DFT results

When the breaking of the silicon–silicon bond in Si(SiH3)F2-SiH3 (a molecular model of silicon) by the F⁻ anion with the NH4⁺ cation in water (3 further explicit waters, etchant at 1 mol/L, its parts already together, associative path) is calculated with ωB97M-V/C-PCM//B3LYP-D4 (remark: this method missed its lab check; no saddle was found, so a constrained structure stands in for it), the Gibbs free energy of the first transition state (Si-F bond formation) relative to the separated reactants at 25 °C is 29.6 kJ/mol. When the aqueous oxidation of the Si-Si bond of Si(AsH2)(SiH3)(OH)-SiH3 (a cluster model of silicon with arsenic) by H2O2 (3 further explicit waters, etchant at 1 mol/L, multistep oxidation) is calculated with ωB97M-V/SMD//B3LYP-D4 (remark: this method missed its lab check; in ωB97M-V/SMD it lies below a neighboring minimum, so is no barrier from that side), the free energy of TS1 (Si–O formation with H transfer) relative to the isolated reactants at 25 °C is 69.5 kJ/mol. We ran r2SCAN-D4/SMD//B3LYP-D4 on the reaction of water with SiH2(SiH3)-F (a cluster model for silicon previously etched with a halogen) that breaks the Si-F bond in aqueous solution (3 further explicit waters, in pure water, associative path) (remark: this method missed its lab check; no saddle was found, so a constrained structure stands in for it) and found that its Gibbs free energy of the first transition state (Si-O bond formation) relative to the separated reactants at 25 °C is 24.1 kJ/mol. We ran LC-ωPBE-D3(BJ)/SMD//B3LYP-D4 on the wet-etch step in which aqueous NH2O⁻ breaks the Si-O bond of the SiO2 cluster model SiF3-OSiH3 (3 further explicit waters, etchant at 1 mol/L, associative path) (remark: this method missed its lab check; no saddle was found, so a constrained structure stands in for it; in ωB97M-V/SMD it lies below a neighboring minimum, so is no barrier from that side) and found that its free energy of TS1 (Si–N formation with H transfer) relative to the isolated reactants at 25 °C is 36.9 kJ/mol.